Computed values

Formula & System & Method & Remark & Result \\
\hline
gaseous Ir(NMe2)2⁻ & singlet, anion of: bis(dimethylamido)iridium & ωB97M-V//ωB97X-D3(BJ) & - & relative electronic energy of the triplet (singlet = 0) 0.33 eV \\
gaseous CrF5⁺ & singlet, in loosely held pieces, cation of: chromium pentafluoride & B2GP-PLYP-D3(BJ)//ωB97X-D3(BJ) & a ground state's spin is unsure & relative electronic energy of the triplet (singlet = 0) 0.00 eV \\
gaseous LaMe & name: methyllanthanum & r2SCAN-D4//ωB97X-D3(BJ) & - & relative electronic energy of the triplet (singlet = 0) 0.03 eV \\
gaseous Mo(EtCp)(CO)2⁺ & singlet, rearranged, cation of: dicarbonyl(ethylcyclopentadienyl)molybdenum & r2SCAN-D4//ωB97X-D3(BJ) & a ground state's spin is unsure & relative electronic energy of the triplet (singlet = 0) -0.01 eV \\
gaseous RhCl3 & name: rhodium trichloride & ωB97M-V//ωB97X-D3(BJ) & a ground state's spin is unsure & relative electronic energy of the triplet (singlet = 0) 0.06 eV; quintet-state electronic energy relative to the singlet state 0.41 eV \\
gaseous Ir(Me-amd)2⁺ & singlet, cation of: bis(N,N'-dimethylacetamidinato)iridium & ωB97M-V//ωB97X-D3(BJ) & a ground state's spin is unsure & relative electronic energy of the triplet (singlet = 0) 0.07 eV \\
gaseous TaCl2(OEt) & name: dichloro(ethoxo)tantalum & PBE0-D3(BJ)//ωB97X-D3(BJ) & - & relative electronic energy of the triplet (singlet = 0) 0.03 eV \\
gaseous Rh(OAc)2⁺ & singlet, cation of: bis(acetato)rhodium & ωB97M-V//ωB97X-D3(BJ) & a ground state's spin is unsure & relative electronic energy of the triplet (singlet = 0) 0.07 eV \\